Relaxed structures from a DFT study of Bi on Al's site in LaAlO3 (R-3c)

They can include metastable forms and reference structures, such as a clean host or a free molecule. Learned potentials proposed many of the starting structures, and made any amorphous part.

A periodic cell (31 Al, 1 Bi, 32 La and 96 O atoms), relaxed in HSE06:
160
Lattice="0 0 -13.1112 0 -12.3987 4.3704 -10.7376 6.1994 4.3704" pbc="T T T"
Bi -0.001 0 -12.943
O -1.201 -2.131 -9.907
O -0.163 -4.643 -9.842
O -3.911 -2.55 -9.78
O -2.923 -0.045 -9.751
La -7.98 4.581 -9.836
La 0 0 -9.661
Al -2.687 1.54 -8.751
Al -2.692 -7.729 -8.741
Al -5.373 -3.109 -8.732
Al -8.021 1.523 -8.719
O -1.46 -3.705 -7.695
O -6.771 0.519 -7.693
O -1.407 0.638 -7.655
O -9.262 4.809 -7.728
O -1.439 -8.63 -7.647
O -2.52 -6.189 -7.635
La -0.018 -6.147 -7.629
O -4.155 -4.072 -7.637
O -6.818 -3.675 -7.648
O -5.145 -1.571 -7.63
La -2.695 -1.549 -7.641
O -9.466 0.897 -7.637
O -4.096 0.949 -7.606
O -7.681 2.932 -7.518
Al -2.695 -4.639 -6.561
Al -10.736 -0.008 -6.552
Al -5.365 -0.009 -6.553
Al -0.001 0 -6.528
Al -7.973 4.569 -6.521
O -1.245 -10.294 -5.536
O -3.94 -9.937 -5.473
O -5.507 -7.752 -5.468
La -2.7 -7.733 -5.458
O -6.561 -5.255 -5.493
O -1.235 -5.226 -5.471
La -5.359 -3.086 -5.479
O -2.889 -3.076 -5.514
La -10.716 -3.002 -5.466
O -6.622 -0.94 -5.471
O -1.264 -0.909 -5.466
O -9.315 -0.638 -5.47
La -2.675 1.541 -5.46
O -5.575 1.555 -5.464
O -0.253 -7.737 -5.409
O -3.902 -5.578 -5.428
O -8.237 -3.107 -5.408
O -3.945 -0.608 -5.442
La -8.036 1.53 -5.449
O -9.238 3.69 -5.38
Al -5.348 -6.204 -4.37
Al -0.006 -6.191 -4.361
Al -2.685 -1.558 -4.377
Al -10.729 3.103 -4.38
Al -8.047 -1.508 -4.348
O -10.272 -4.224 -3.36
O -1.431 -2.556 -3.374
La -5.315 -9.31 -3.258
O -2.48 -9.282 -3.325
O -4.101 -7.122 -3.263
O -6.756 -6.837 -3.278
O -1.451 -6.765 -3.267
La -2.699 -4.651 -3.288
La -7.91 -4.599 -3.27
O -5.213 -4.644 -3.277
O -6.783 -2.446 -3.266
O -4.112 -2.193 -3.286
La -5.365 -0.008 -3.279
O -2.508 -0.023 -3.261
La -0.001 0 -3.283
O -7.802 0.077 -3.324
O -4.147 2.133 -3.276
O -6.806 2.53 -3.259
La -8.05 4.64 -3.27
O -10.588 4.663 -3.286
O -9.513 2.179 -3.235
O -9.437 -1.916 -3.147
Al -2.671 -7.746 -2.191
Al -5.364 -3.094 -2.182
Al -0.014 -3.139 -2.215
Al -10.709 -2.989 -2.151
Al -8.048 1.558 -2.182
O -8.292 -6.175 -1.165
O -0.341 -1.637 -1.23
O -0.155 -10.85 -1.096
O -3.908 -8.717 -1.1
O -1.219 -8.359 -1.145
La -5.347 -6.195 -1.088
O -2.88 -6.231 -1.058
O -1.271 -4.09 -1.122
O -6.635 -4.019 -1.102
O -3.96 -3.754 -1.099
La -2.78 -1.58 -1.096
La -8.045 -1.524 -1.078
O -5.528 -1.549 -1.098
O -9.297 0.593 -1.094
O -6.613 0.934 -1.102
La -10.736 3.112 -1.089
O -8.239 3.087 -1.071
La -5.387 3.102 -1.109
O -6.573 -8.312 -1.04
O -9.315 -3.647 -1.012
O -3.929 0.619 -1.038
Al -5.359 -9.298 0.009
Al -0.007 -9.295 -0.007
Al -2.699 -4.666 0
Al -8.061 -4.643 -0.01
Al -5.409 -0.015 0.022
O -1.5 -9.881 0.995
O -6.8 -5.61 1.047
O -6.904 -0.595 1.047
O -1.945 -0.584 1.01
O -5.135 -7.76 1.103
La -2.679 -7.736 1.083
O -1.417 -5.563 1.095
O -9.483 -5.301 1.085
O -4.119 -5.286 1.106
La -0.029 -3.249 1.1
La -10.732 -3.091 1.1
O -7.869 -3.127 1.134
La -5.406 -3.141 1.112
O -2.545 -3.13 1.093
O -9.527 -0.958 1.112
O -10.512 1.542 1.093
O -5.229 1.55 1.103
La -8.049 1.558 1.091
O -6.784 3.736 1.086
O -9.465 4.04 1.11
O -4.361 -1.014 1.224
Al -2.712 -10.817 2.155
Al -5.373 -6.213 2.18
Al -2.795 -1.579 2.22
Al -8.064 -1.549 2.188
Al -5.377 3.101 2.188
O -1.247 -11.285 3.139
O -2.906 -9.254 3.249
O -6.629 -7.164 3.227
O -1.272 -7.093 3.273
O -9.319 -6.84 3.274
O -3.956 -6.79 3.312
La -8.066 -4.654 3.281
O -5.594 -4.657 3.271
La -2.692 -4.671 3.283
O -9.292 -2.479 3.299
O -6.604 -2.149 3.276
La -10.731 -0.016 3.262
O -8.241 0.004 3.27
La -5.396 -0.005 3.292
O -6.633 2.186 3.272
O -9.309 2.487 3.332
Al -8.047 -7.746 4.364
O -7.809 -6.16 5.366
La -2.801 -10.75 5.47
O -4.111 -8.391 5.464
La -5.361 -6.211 5.453
O -9.506 -4.016 5.482
O -10.583 -1.542 5.455
La -8.063 -1.55 5.462
Al -8.013 -4.642 6.526
O -9.149 -5.677 7.51

The perfect supercell (32 Al, 32 La and 96 O atoms), relaxed in HSE06:
160
Lattice="0 0 -13.1112 0 -12.3987 4.3704 -10.7376 6.1994 4.3704" pbc="T T T"
O -0.188 -4.65 -9.833
O -1.248 -2.162 -9.833
O -2.872 0 -9.833
La 0 0 -9.833
Al 0 -3.1 -8.741
Al -2.684 1.55 -8.741
O -1.436 -8.687 -7.648
O -2.496 -6.199 -7.648
La 0 -6.199 -7.648
O -4.121 -4.037 -7.648
O -1.436 -3.712 -7.648
O -5.181 -1.55 -7.648
La -2.684 -1.55 -7.648
O -6.805 0.612 -7.648
O -1.436 0.612 -7.648
O -4.121 0.938 -7.648
O -7.865 3.1 -7.648
La -5.369 3.1 -7.648
O -9.489 5.262 -7.648
Al 0 -9.299 -6.556
Al -2.684 -4.65 -6.556
Al -5.369 0 -6.556
Al 0 0 -6.556
Al -8.053 4.65 -6.556
O -1.248 -10.237 -5.463
O -3.933 -9.911 -5.463
O -5.557 -7.749 -5.463
La -2.684 -7.749 -5.463
O -0.188 -7.749 -5.463
O -3.933 -5.587 -5.463
O -6.617 -5.262 -5.463
O -1.248 -5.262 -5.463
O -8.241 -3.1 -5.463
La -5.369 -3.1 -5.463
O -2.872 -3.1 -5.463
La 0 -3.1 -5.463
O -6.617 -0.938 -5.463
O -1.248 -0.938 -5.463
O -9.301 -0.612 -5.463
O -3.933 -0.612 -5.463
La -8.053 1.55 -5.463
O -5.557 1.55 -5.463
La -2.684 1.55 -5.463
O -9.301 3.712 -5.463
Al -5.369 -6.199 -4.37
Al 0 -6.199 -4.37
Al -8.053 -1.55 -4.37
Al -2.684 -1.55 -4.37
Al -5.369 3.1 -4.37
O -2.496 -9.299 -3.278
La 0 -9.299 -3.278
O -4.121 -7.137 -3.278
O -6.805 -6.811 -3.278
O -1.436 -6.811 -3.278
O -10.55 -4.65 -3.278
La -8.053 -4.65 -3.278
O -5.181 -4.65 -3.278
La -2.684 -4.65 -3.278
O -6.805 -2.488 -3.278
O -1.436 -2.488 -3.278
O -9.489 -2.162 -3.278
O -4.121 -2.162 -3.278
O -7.865 0 -3.278
La -5.369 0 -3.278
O -2.496 0 -3.278
La 0 0 -3.278
O -9.489 2.162 -3.278
O -4.121 2.162 -3.278
O -6.805 2.488 -3.278
O -10.55 4.65 -3.278
La -8.053 4.65 -3.278
Al -2.684 -7.749 -2.185
Al -5.369 -3.1 -2.185
Al 0 -3.1 -2.185
Al -8.053 1.55 -2.185
Al -2.684 1.55 -2.185
O -0.188 -10.849 -1.093
O -3.933 -8.687 -1.093
O -6.617 -8.361 -1.093
O -1.248 -8.361 -1.093
O -8.241 -6.199 -1.093
La -5.369 -6.199 -1.093
O -2.872 -6.199 -1.093
La 0 -6.199 -1.093
O -6.617 -4.037 -1.093
O -1.248 -4.037 -1.093
O -9.301 -3.712 -1.093
O -3.933 -3.712 -1.093
La -8.053 -1.55 -1.093
O -5.557 -1.55 -1.093
La -2.684 -1.55 -1.093
O -0.188 -1.55 -1.093
O -9.301 0.612 -1.093
O -3.933 0.612 -1.093
O -6.617 0.938 -1.093
O -8.241 3.1 -1.093
La -5.369 3.1 -1.093
Al 0 -9.299 0
Al -8.053 -4.65 0
Al -2.684 -4.65 0
Al -5.369 0 0
Al 0 0 0
Al -8.053 4.65 0
O -1.436 -9.911 1.093
O -5.181 -7.749 1.093
La -2.684 -7.749 1.093
O -6.805 -5.587 1.093
O -1.436 -5.587 1.093
O -9.489 -5.262 1.093
O -4.121 -5.262 1.093
O -7.865 -3.1 1.093
La -5.369 -3.1 1.093
O -2.496 -3.1 1.093
La 0 -3.1 1.093
O -9.489 -0.938 1.093
O -4.121 -0.938 1.093
O -6.805 -0.612 1.093
O -1.436 -0.612 1.093
O -10.55 1.55 1.093
La -8.053 1.55 1.093
O -5.181 1.55 1.093
La -2.684 1.55 1.093
O -6.805 3.712 1.093
O -9.489 4.037 1.093
Al -5.369 -6.199 2.185
Al 0 -6.199 2.185
Al -8.053 -1.55 2.185
Al -2.684 -1.55 2.185
Al -5.369 3.1 2.185
O -1.248 -11.461 3.278
O -2.872 -9.299 3.278
La 0 -9.299 3.278
O -6.617 -7.137 3.278
O -1.248 -7.137 3.278
O -9.301 -6.811 3.278
O -3.933 -6.811 3.278
La -8.053 -4.65 3.278
O -5.557 -4.65 3.278
La -2.684 -4.65 3.278
O -9.301 -2.488 3.278
O -3.933 -2.488 3.278
O -6.617 -2.162 3.278
O -8.241 0 3.278
La -5.369 0 3.278
O -6.617 2.162 3.278
O -9.301 2.488 3.278
La -8.053 4.65 3.278
Al -2.684 -7.749 4.37
Al -5.369 -3.1 4.37
Al -8.053 1.55 4.37
O -4.121 -8.361 5.463
O -7.865 -6.199 5.463
La -5.369 -6.199 5.463
O -9.489 -4.037 5.463
O -6.805 -3.712 5.463
O -10.55 -1.55 5.463
La -8.053 -1.55 5.463
O -9.489 0.938 5.463
Al -8.053 -4.65 6.556
O -9.301 -5.587 7.648

A periodic cell (31 Al, 1 Bi, 32 La and 96 O atoms, charge +1, net moment 1 μB), relaxed in HSE06:
160
Lattice="0 0 -13.1112 0 -12.3987 4.3704 -10.7376 6.1994 4.3704" pbc="T T T"
O -1.414 -0.582 -11.987
La -2.684 1.533 -12.005
Al -2.674 -1.538 -10.932
O -1.165 -7.158 -9.782
La -2.578 -4.555 -9.811
O -0.141 -4.646 -9.831
O -1.266 -2.195 -9.829
La -5.364 0.024 -9.81
O -2.864 -0.01 -9.816
La -0.015 -0.005 -9.848
O -6.592 2.162 -9.789
La -8.055 4.651 -9.826
Al -2.623 -7.771 -8.696
Al 0 -3.1 -8.741
Al -5.381 -3.036 -8.696
Al -8.052 1.551 -8.739
O -4.106 -4.055 -7.672
O -1.423 -3.742 -7.658
O -4.137 0.963 -7.651
La -5.371 3.099 -7.655
O -9.478 5.24 -7.691
O -1.444 -8.737 -7.636
O -2.443 -6.241 -7.56
O -6.797 -3.644 -7.56
La -8.065 -1.539 -7.633
O -5.135 -1.531 -7.637
La -2.67 -1.541 -7.634
O -6.817 0.587 -7.649
O -1.474 0.616 -7.615
O -7.871 3.084 -7.622
La -5.369 -6.199 -7.545
Al 0 -9.299 -6.556
Al -2.678 -4.655 -6.55
Al -8.052 -4.641 -6.55
Al -5.369 0 -6.556
Al -0.015 0.003 -6.562
Al -10.722 -0.004 -6.549
O -1.231 -10.259 -5.461
O -3.921 -9.923 -5.49
La -2.685 -7.751 -5.456
O -5.527 -7.743 -5.464
O -0.217 -7.75 -5.461
O -3.952 -5.564 -5.463
O -6.626 -5.29 -5.464
La -5.367 -3.099 -5.456
O -2.866 -3.084 -5.489
O -6.601 -0.964 -5.46
O -9.263 -0.616 -5.497
O -3.921 -0.587 -5.462
La -8.067 1.541 -5.477
O -5.603 1.531 -5.474
La -2.673 1.538 -5.478
O -9.315 3.742 -5.454
O -1.26 -5.24 -5.421
La -10.719 -3.116 -5.44
O -8.254 -3.121 -5.42
La -0.024 -3.108 -5.44
O -1.243 -0.926 -5.444
Al -2.685 -10.847 -4.372
Al -5.369 -6.199 -4.37
Al -0.002 -6.198 -4.369
Al -8.053 -1.552 -4.369
Al -2.686 -1.551 -4.372
Al -5.357 3.036 -4.415
O -2.484 -9.278 -3.321
La -0.019 -9.283 -3.301
O -4.112 -7.108 -3.277
O -6.785 -6.835 -3.278
O -1.421 -6.808 -3.252
O -5.211 -4.656 -3.277
La -2.683 -4.651 -3.285
O -10.52 -4.649 -3.28
La -8.053 -4.648 -3.285
O -6.817 -2.476 -3.251
O -1.452 -2.514 -3.279
O -4.146 -2.162 -3.322
O -9.506 -2.14 -3.28
La -10.722 0.005 -3.263
O -7.873 0.01 -3.296
La -5.374 -0.024 -3.301
La -0.015 0.008 -3.264
O -4.099 2.08 -3.327
O -9.472 2.195 -3.282
O -10.597 4.646 -3.281
La -8.16 4.555 -3.3
O -2.483 -0.035 -3.245
O -6.791 2.489 -3.246
Al -2.686 -7.758 -2.191
Al -8.06 -7.744 -2.191
Al -5.361 -3.096 -2.191
Al 0 -3.1 -2.185
Al -8.064 1.538 -2.179
Al -2.68 1.535 -2.191
O -3.941 -8.755 -1.18
O -8.295 -6.158 -1.181
La -5.369 -6.199 -1.196
O -3.869 -3.685 -1.182
O -0.149 -10.848 -1.088
O -1.267 -8.388 -1.084
O -6.632 -8.344 -1.069
O -2.88 -6.222 -1.068
O -1.208 -4.068 -1.103
O -6.593 -4.033 -1.067
O -9.294 -3.662 -1.105
O -5.524 -1.553 -1.084
O -0.215 -1.553 -1.091
La -8.054 -1.533 -1.107
La -2.68 -1.534 -1.107
O -9.324 0.582 -1.125
O -3.952 0.645 -1.087
O -6.637 0.896 -1.09
La -5.34 2.96 -1.071
O -8.3 3.039 -1.042
Al 0 -9.299 0
Al -8.115 -4.628 -0.045
Al -2.635 -4.607 -0.045
Al -5.369 0 0
Al -8.103 4.607 0.045
O -4.996 -7.897 0.995
O -7.026 -5.674 0.996
O -9.572 -5.24 1.041
O -4.087 -5.028 0.993
O -2.437 -3.04 1.043
O -1.411 -9.95 1.088
La -2.55 -7.794 1.07
O -1.446 -5.576 1.126
O -7.872 -3.114 1.125
La -5.398 -2.96 1.071
O -9.478 -0.936 1.076
O -4.101 -0.896 1.09
O -6.786 -0.645 1.087
La -8.057 1.534 1.107
O -10.523 1.553 1.091
O -5.214 1.552 1.084
O -9.53 4.068 1.103
O -6.869 3.685 1.182
Bi -5.369 -6.199 2.185
Al -8.058 -1.535 2.191
Al -5.377 3.096 2.191
O -2.866 -9.285 3.245
O -9.291 -6.823 3.245
O -3.947 -2.49 3.246
O -8.255 0.035 3.245
O -1.26 -11.463 3.295
La -8.188 -4.604 3.3
O -9.327 -2.449 3.282
O -6.639 -2.08 3.327
La -10.723 -0.008 3.264
O -9.286 2.514 3.279
O -6.651 -7.371 3.377
O -3.711 -6.725 3.374
O -5.742 -4.502 3.376
Al -10.736 6.198 4.369
O -4.145 -8.366 5.437
O -7.858 -6.177 5.438
O -9.495 0.926 5.444
La -10.714 3.107 5.44
O -9.471 -4.011 5.455
O -10.589 -1.551 5.459
O -9.317 -5.591 7.623

A periodic cell (31 Al, 1 Bi, 32 La and 96 O atoms, charge +2), relaxed in HSE06:
160
Lattice="0 0 -13.1112 0 -12.3987 4.3704 -10.7376 6.1994 4.3704" pbc="T T T"
O -1.415 -0.603 -11.993
La -2.676 1.531 -12.002
Al -2.678 -1.544 -10.931
O -1.209 -7.144 -9.801
O -0.139 -4.649 -9.828
La -2.566 -4.549 -9.798
O -1.269 -2.203 -9.832
La -5.367 0.021 -9.811
O -2.861 -0.013 -9.817
La -0.013 -0.003 -9.848
O -6.602 2.17 -9.806
La -8.059 4.647 -9.825
Al -2.634 -7.772 -8.703
Al 0 -3.1 -8.742
Al -5.373 -3.046 -8.703
O -4.111 -4.051 -7.677
O -1.423 -3.741 -7.658
O -6.811 0.598 -7.651
La -5.369 3.092 -7.658
O -9.474 5.254 -7.676
O -1.438 -8.72 -7.639
O -2.471 -6.228 -7.601
O -6.793 -3.675 -7.601
La -8.062 -1.54 -7.635
O -5.151 -1.535 -7.64
La -2.672 -1.534 -7.631
O -1.455 0.626 -7.622
O -4.128 0.952 -7.65
O -7.873 3.088 -7.627
La -5.368 -6.199 -7.52
Al 0 -9.299 -6.556
Al -2.68 -4.654 -6.554
Al -8.051 -4.644 -6.554
Al -10.729 -0.003 -6.552
Al -5.368 0 -6.556
Al -0.008 0.002 -6.56
O -1.238 -10.249 -5.461
O -3.926 -9.924 -5.487
La -2.678 -7.754 -5.455
O -5.53 -7.743 -5.466
O -0.203 -7.749 -5.462
O -3.951 -5.568 -5.466
O -6.624 -5.288 -5.466
La -5.368 -3.093 -5.455
O -2.864 -3.089 -5.486
O -6.609 -0.952 -5.463
O -9.282 -0.626 -5.491
O -3.926 -0.598 -5.461
La -8.065 1.533 -5.482
O -5.586 1.534 -5.472
La -2.675 1.54 -5.478
O -9.314 3.74 -5.455
O -1.262 -5.254 -5.436
La -10.72 -3.112 -5.441
O -8.24 -3.117 -5.436
La -0.019 -3.109 -5.441
O -1.242 -0.923 -5.447
Al -2.684 -10.848 -4.371
Al -5.368 -6.2 -4.371
Al -0.001 -6.199 -4.371
Al -8.053 -1.552 -4.371
Al -2.685 -1.551 -4.371
Al -5.363 3.045 -4.409
O -2.497 -9.282 -3.306
La -0.017 -9.287 -3.302
O -4.113 -7.111 -3.276
O -6.786 -6.831 -3.276
O -1.422 -6.812 -3.256
O -10.533 -4.65 -3.28
O -5.206 -4.656 -3.276
La -8.059 -4.645 -3.287
La -2.677 -4.647 -3.288
O -6.811 -2.475 -3.256
O -1.445 -2.501 -3.279
O -4.134 -2.171 -3.306
O -9.499 -2.15 -3.281
La -10.724 0.003 -3.264
O -7.876 0.012 -3.296
La -5.37 -0.021 -3.302
O -2.499 -0.023 -3.252
La -0.02 0.003 -3.261
O -4.107 2.125 -3.31
O -9.468 2.203 -3.28
La -8.171 4.548 -3.315
O -10.598 4.649 -3.284
O -6.782 2.496 -3.249
Al -2.685 -7.755 -2.188
Al -8.057 -7.746 -2.188
Al -5.363 -3.099 -2.188
Al 0 -3.1 -2.186
Al -8.059 1.544 -2.182
Al -2.682 1.541 -2.19
La -5.368 -6.2 -1.223
O -0.141 -10.847 -1.091
O -3.944 -8.724 -1.141
O -1.266 -8.387 -1.084
O -6.626 -8.349 -1.065
O -8.266 -6.171 -1.141
O -2.879 -6.215 -1.064
O -1.22 -4.056 -1.102
O -6.6 -4.036 -1.065
O -9.299 -3.679 -1.103
O -3.895 -3.704 -1.141
O -5.525 -1.554 -1.084
O -0.203 -1.553 -1.09
La -8.061 -1.531 -1.111
La -2.68 -1.537 -1.107
O -9.322 0.602 -1.12
O -3.957 0.651 -1.091
O -6.64 0.895 -1.088
La -5.34 2.946 -1.058
O -8.265 3.069 -1.06
Al 0 -9.299 -0.001
Al -8.102 -4.627 -0.039
Al -2.639 -4.618 -0.039
Al -5.368 0 -0.001
Al -8.097 4.618 0.038
O -5.036 -7.821 1.036
O -6.939 -5.676 1.037
O -4.13 -5.101 1.037
O -1.411 -9.953 1.087
La -2.537 -7.801 1.056
O -1.454 -5.572 1.122
O -9.528 -5.255 1.059
O -7.869 -3.123 1.121
O -2.471 -3.069 1.059
La -5.397 -2.947 1.056
O -9.473 -0.934 1.076
O -4.097 -0.896 1.087
O -6.78 -0.651 1.09
La -8.057 1.537 1.106
O -10.534 1.552 1.089
O -5.212 1.553 1.083
O -6.842 3.704 1.14
O -9.517 4.056 1.101
Bi -5.368 -6.2 2.185
Al -8.055 -1.542 2.189
Al -5.374 3.098 2.187
O -2.868 -9.276 3.248
O -9.282 -6.827 3.247
O -3.955 -2.497 3.248
O -1.264 -11.465 3.293
O -6.606 -7.299 3.333
O -3.798 -6.723 3.333
La -8.2 -4.598 3.313
O -5.701 -4.579 3.334
O -9.326 -2.447 3.282
O -6.63 -2.126 3.309
La -10.717 -0.003 3.259
O -8.238 0.023 3.251
O -9.292 2.5 3.278
Al -8.051 1.55 4.37
Al -10.736 6.198 4.369
O -4.136 -8.363 5.434
O -7.858 -6.185 5.434
O -9.494 0.922 5.446
La -10.718 3.109 5.439
O -9.471 -4.012 5.454
O -10.595 -1.552 5.46
O -9.315 -5.587 7.625

The perfect supercell (32 Al, 32 La and 96 O atoms), relaxed in DD-r2SCAN:
160
Lattice="0 0 -13.1112 0 -12.3987 4.3704 -10.7376 6.1994 4.3704" pbc="T T T"
O -0.161 -4.65 -9.833
O -1.262 -2.185 -9.833
O -2.845 0 -9.833
La 0 0 -9.833
Al 0 -3.1 -8.741
Al -2.684 1.55 -8.741
O -1.423 -8.664 -7.648
O -2.523 -6.199 -7.648
La 0 -6.199 -7.648
O -4.107 -4.014 -7.648
O -1.423 -3.735 -7.648
O -5.208 -1.55 -7.648
La -2.684 -1.55 -7.648
O -6.791 0.636 -7.648
O -1.423 0.636 -7.648
O -4.107 0.914 -7.648
O -7.892 3.1 -7.648
La -5.369 3.1 -7.648
O -9.476 5.285 -7.648
Al 0 -9.299 -6.556
Al -2.684 -4.65 -6.556
Al -5.369 0 -6.556
Al 0 0 -6.556
Al -8.053 4.65 -6.556
O -1.262 -10.213 -5.463
O -3.946 -9.935 -5.463
O -5.53 -7.749 -5.463
La -2.684 -7.749 -5.463
O -0.161 -7.749 -5.463
O -3.946 -5.564 -5.463
O -6.631 -5.285 -5.463
O -1.262 -5.285 -5.463
O -8.214 -3.1 -5.463
La -5.369 -3.1 -5.463
O -2.845 -3.1 -5.463
La 0 -3.1 -5.463
O -6.631 -0.914 -5.463
O -1.262 -0.914 -5.463
O -9.315 -0.636 -5.463
O -3.946 -0.636 -5.463
La -8.053 1.55 -5.463
O -5.53 1.55 -5.463
La -2.684 1.55 -5.463
O -9.315 3.735 -5.463
Al -5.369 -6.199 -4.37
Al 0 -6.199 -4.37
Al -8.053 -1.55 -4.37
Al -2.684 -1.55 -4.37
Al -5.369 3.1 -4.37
O -2.523 -9.299 -3.278
La 0 -9.299 -3.278
O -4.107 -7.114 -3.278
O -6.791 -6.835 -3.278
O -1.423 -6.835 -3.278
O -10.577 -4.65 -3.278
La -8.053 -4.65 -3.278
O -5.208 -4.65 -3.278
La -2.684 -4.65 -3.278
O -6.791 -2.464 -3.278
O -1.423 -2.464 -3.278
O -9.476 -2.185 -3.278
O -4.107 -2.185 -3.278
O -7.892 0 -3.278
La -5.369 0 -3.278
O -2.523 0 -3.278
La 0 0 -3.278
O -9.476 2.185 -3.278
O -4.107 2.185 -3.278
O -6.791 2.464 -3.278
O -10.577 4.65 -3.278
La -8.053 4.65 -3.278
Al -2.684 -7.749 -2.185
Al -5.369 -3.1 -2.185
Al 0 -3.1 -2.185
Al -8.053 1.55 -2.185
Al -2.684 1.55 -2.185
O -0.161 -10.849 -1.093
O -3.946 -8.664 -1.093
O -6.631 -8.385 -1.093
O -1.262 -8.385 -1.093
O -8.214 -6.199 -1.093
La -5.369 -6.199 -1.093
O -2.845 -6.199 -1.093
La 0 -6.199 -1.093
O -6.631 -4.014 -1.093
O -1.262 -4.014 -1.093
O -9.315 -3.735 -1.093
O -3.946 -3.735 -1.093
La -8.053 -1.55 -1.093
O -5.53 -1.55 -1.093
La -2.684 -1.55 -1.093
O -0.161 -1.55 -1.093
O -9.315 0.636 -1.093
O -3.946 0.636 -1.093
O -6.631 0.914 -1.093
O -8.214 3.1 -1.093
La -5.369 3.1 -1.093
Al 0 -9.299 0
Al -8.053 -4.65 0
Al -2.684 -4.65 0
Al -5.369 0 0
Al 0 0 0
Al -8.053 4.65 0
O -1.423 -9.935 1.093
O -5.208 -7.749 1.093
La -2.684 -7.749 1.093
O -6.791 -5.564 1.093
O -1.423 -5.564 1.093
O -9.476 -5.285 1.093
O -4.107 -5.285 1.093
O -7.892 -3.1 1.093
La -5.369 -3.1 1.093
O -2.523 -3.1 1.093
La 0 -3.1 1.093
O -9.476 -0.914 1.093
O -4.107 -0.914 1.093
O -6.791 -0.636 1.093
O -1.423 -0.636 1.093
O -10.577 1.55 1.093
La -8.053 1.55 1.093
O -5.208 1.55 1.093
La -2.684 1.55 1.093
O -6.791 3.735 1.093
O -9.476 4.014 1.093
Al -5.369 -6.199 2.185
Al 0 -6.199 2.185
Al -8.053 -1.55 2.185
Al -2.684 -1.55 2.185
Al -5.369 3.1 2.185
O -1.262 -11.484 3.278
O -2.845 -9.299 3.278
La 0 -9.299 3.278
O -6.631 -7.114 3.278
O -1.262 -7.114 3.278
O -9.315 -6.835 3.278
O -3.946 -6.835 3.278
La -8.053 -4.65 3.278
O -5.53 -4.65 3.278
La -2.684 -4.65 3.278
O -9.315 -2.464 3.278
O -3.946 -2.464 3.278
O -6.631 -2.185 3.278
O -8.214 0 3.278
La -5.369 0 3.278
O -6.631 2.185 3.278
O -9.315 2.464 3.278
La -8.053 4.65 3.278
Al -2.684 -7.749 4.37
Al -5.369 -3.1 4.37
Al -8.053 1.55 4.37
O -4.107 -8.385 5.463
O -7.892 -6.199 5.463
La -5.369 -6.199 5.463
O -9.476 -4.014 5.463
O -6.791 -3.735 5.463
O -10.577 -1.55 5.463
La -8.053 -1.55 5.463
O -9.476 0.914 5.463
Al -8.053 -4.65 6.556
O -9.315 -5.564 7.648
